Computed values

DD-PBE0 on HSE06 geometries predicts that a W atom occupying a Ga lattice site (W_{Ga}) in gallium(III) arsenide (GaAs) (charge state +1, S = 1, approximately Td symmetry) has a total arsenic spin population of 0.15 electrons, a total gallium spin population of 0.31 electrons and a total tungsten spin population of 1.53 electrons.